Task: estimate the LDA result for CoRhAgCu (P1, #1) (remark: doubtful: it includes the strain energy of another functional's geometry).
Answer: energy of mixing from Co2AgCu and Rh2AgCu in the Cm structure 1.075 meV/atom